PBEsol + SOC gives Au<sub>2</sub>Sr in Imma, no. 74 a superconducting temperature at other mu star (0.10) of 0.00 K and a superconducting temperature at other mu star (0.16) of 0.00 K.
r2SCAN meta-GGA predicts that NaCl-type CHf has a superconducting temperature at other mu star (0.10) of 0.00 K and a superconducting temperature at other mu star (0.16) of 0.00 K.
PBEsol + SOC predicts that HfN<sub>3</sub>Y<sub>2</sub> in P-3m1, no. 164 has a superconducting temperature at other mu star (0.10) of 0.76 K and a superconducting temperature at other mu star (0.16) of 0.00 K.
r2SCAN meta-GGA predicts that InMgY in P-62m, no. 189 has a superconducting temperature at other mu star (0.10) of 0.00 K and a superconducting temperature at other mu star (0.16) of 0.00 K.
r2SCAN meta-GGA gives La8GeAs3Se4 in R-3m a superconducting temperature at other mu star (0.10) of 0.00 K and a superconducting temperature at other mu star (0.16) of 0.00 K.
PBEsol + SOC predicts that ScSnZn in P6<sub>3</sub>/mmc, no. 194 has a superconducting temperature at other mu star (0.10) of 0.00 K and a superconducting temperature at other mu star (0.16) of 0.00 K.
PBEsol + SOC predicts that LaNiSn<sub>2</sub>Zn in P4/nmm, no. 129 has a superconducting temperature at other mu star (0.10) of 0.00 K and a superconducting temperature at other mu star (0.16) of 0.00 K.
r2SCAN meta-GGA gives BaCu in P6<sub>3</sub>/mmc, no. 194 a superconducting temperature at other mu star (0.10) of 0.00 K and a superconducting temperature at other mu star (0.16) of 0.00 K.
r2SCAN meta-GGA gives AsNiRh in P4/nmm, no. 129 a superconducting temperature at other mu star (0.10) of 0.00 K and a superconducting temperature at other mu star (0.16) of 0.00 K.
PBEsol + SOC gives Bi<sub>2</sub>InSe<sub>4</sub> in R-3m, no. 166 a superconducting temperature at other mu star (0.10) of 18 K and a superconducting temperature at other mu star (0.16) of 15 K.
r2SCAN meta-GGA predicts that Mg<sub>3</sub>Ru<sub>2</sub> in P4<sub>1</sub>32, no. 213 has a superconducting temperature at other mu star (0.10) of 0.00 K and a superconducting temperature at other mu star (0.16) of 0.00 K.
r2SCAN meta-GGA gives InNi<sub>2</sub>Y<sub>2</sub> in Cmmm, no. 65 a superconducting temperature at other mu star (0.10) of 0.00 K and a superconducting temperature at other mu star (0.16) of 0.00 K.